[DD-RSH-CAM] Al2SbAs (P-4m2), B on As's site, an ordered alloy (remark: may be too deep): ZPL position for electron capture by a center of charge -1 = 0.85 eV, relaxation energy for electron capture in charge state -1 = 0.15 eV, average phonon energy for electron capture in charge state -1 = 39 meV, lower-bound estimate of the Huang–Rhys parameter S for electron trapping in charge state -1 = 3.8, classical electron capture barrier for charge state -1 = 0.86 eV, peak photon energy emitted if electron capture by the -1 charge state is radiative = 0.71 eV
[HSE06] MgZn7Se8 (F-43m, #216), As_Zn, ordered alloy, Wyckoff position 4b, coordinated by 4 Se at an average distance of 2.47 Å: zero-phonon line for hole capture in charge state 0 = 1.78 eV, lattice relaxation energy for hole capture by the 0 charge state = 0.85 eV, mean phonon energy E_ph for capture of a hole by the 0 charge state = 14 meV, lower bound on the HR factor for hole capture at charge 0 = 63.0, ΔE_b (classical, nonradiative hole capture, q = 0) = 0.25 eV, emission peak energy for radiative hole capture in charge state 0 = 0.93 eV
[r2SCAN with HSE06 band edges] bixbyite scandium sesquioxide, K_i (remark: the carriers may be the host's own; a lower state may be missing): zero-phonon line for hole capture in charge state 0 = 4.71 eV, lattice relaxation energy for hole capture by the 0 charge state = 1.21 eV, mean phonon energy E_ph for capture of a hole by the 0 charge state = 58 meV, lower bound on the HR factor for hole capture at charge 0 = 20.8, ΔE_b (classical, nonradiative hole capture, q = 0) = 2.52 eV, emission FWHM at room temperature for hole capture in charge state 0 = 0.70 eV
[DD-RSH-CAM] Al7BN8 (Cm, #8), Li_B, alloy with an ordered atomic arrangement: ZPL position for electron capture by a center of charge -1 = 3.88 eV, relaxation energy for electron capture in charge state -1 = 0.86 eV, average phonon energy for electron capture in charge state -1 = 79 meV, lower-bound estimate of the Huang–Rhys parameter S for electron trapping in charge state -1 = 10.9, classical electron capture barrier for charge state -1 = 2.64 eV, peak photon energy emitted if electron capture by the -1 charge state is radiative = 3.02 eV
[r2SCAN with HSE06 band edges] InAlP2 (P-4m2, #115), Mo_i (remark: a lower state may be missing): zero-phonon line for hole capture in charge state 0 = 1.16 eV, lattice relaxation energy for hole capture by the 0 charge state = 0.17 eV, mean phonon energy E_ph for capture of a hole by the 0 charge state = 29 meV, lower bound on the HR factor for hole capture at charge 0 = 6.1, ΔE_b (classical, nonradiative hole capture, q = 0) = 1.39 eV, emission FWHM at room temperature for hole capture in charge state 0 = 0.23 eV
[r2SCAN with HSE06 band edges] wurtzite indium mononitride, Pt_In (remark: an unsure finite-size correction; a lower state may be missing; this method missed its lab check on levels): zero-phonon line for hole capture in charge state +2 = 0.39 eV, lattice relaxation energy for hole capture by the +2 charge state = 0.25 eV, ΔE_b (classical, nonradiative hole capture, q = +2) = 0.02 eV
[DD-RSH-CAM] silicon carbodiimide nitride (Aea2, #41), Fe_Si (remark: this method missed its lab check on levels): zero-phonon line for hole capture in charge state -2 = 5.06 eV, lattice relaxation energy for hole capture by the -2 charge state = 0.88 eV, mean phonon energy E_ph for capture of a hole by the -2 charge state = 111 meV, lower bound on the HR factor for hole capture at charge -2 = 7.9, ΔE_b (classical, nonradiative hole capture, q = -2) = 4.97 eV, emission peak energy for radiative hole capture in charge state -2 = 4.18 eV
[DD-RSH-CAM] InAl3P4 (P-43m, #215), Ba_Al, alloy with an ordered atomic arrangement (remark: this method missed its lab check on levels): ZPL position for electron capture by a center of charge 0 = 1.50 eV, relaxation energy for electron capture in charge state 0 = 0.28 eV, average phonon energy for electron capture in charge state 0 = 26 meV, classical electron capture barrier for charge state 0 = 1.33 eV, peak photon energy emitted if electron capture by the 0 charge state is radiative = 1.22 eV, photoluminescence linewidth at room temperature for recombination of a conduction-band electron with the defect in charge state 0 = 0.29 eV
[DD-RSH-CAM] Ga7AlAs8 (F-43m, #216), Cu_Al, alloy with an ordered atomic arrangement (remark: this method missed its lab check on levels): zero-phonon line for hole capture in charge state -2 = 0.95 eV, lattice relaxation energy for hole capture by the -2 charge state = 0.17 eV, mean phonon energy E_ph for capture of a hole by the -2 charge state = 23 meV, lower bound on the HR factor for hole capture at charge -2 = 7.3, ΔE_b (classical, nonradiative hole capture, q = -2) = 0.94 eV, emission peak energy for radiative hole capture in charge state -2 = 0.79 eV